formula; system; theory; remark; result
unmodified β-Mo2N(001) surface; etch step ClF3(g) → Cl (on 2 Mo) + 3 F (each on 1 Mo) (ClF3 breaking its Cl-F bond), 1.44 nm² cell; RPBE//r²SCAN+rVV10; "not checked against measurements; its electronic state is in doubt; r2SCAN+rVV10's magnetism here may be an artefact; the surface is metastable, as it has a lower form"; energy of the product relative to the separated reactants -11.11 eV
Rh(111) surface, no adsorbates or surface termination groups; "reaction WF5* → WF4* + F* (further dissociation; following WF6 → WF5* + F*; the grafted W is bonded to three Rh of the surface), 0.99 nm² cell"; RPBE//r²SCAN+rVV10; "not checked against measurements; its electronic state is in doubt; r2SCAN+rVV10's magnetism here may be an artefact"; reaction energy ΔE 0.08 eV